PBEsol predicts that the band of the Si-O stretch of OH bonded to Si (the higher in wavenumber of 2 such; one mode per cell) at the reacting site after the step O-SiMe3* + SiH(NMe2)3 → O-SiH(NMe2)2* + SiMe3(NMe2) (earlier: SiMe3(NMe2) binds at O-H and loses NMe2 as HNMe2) on α-cristobalite SiO2(101) with 4.9 single silanols per nm² (1.6 nm² cell) (remark: not checked against measurements; the product may have lower forms; rough, from few k-points) has an infrared intensity (per cell, summed over both in-plane directions) of 92 km/mol.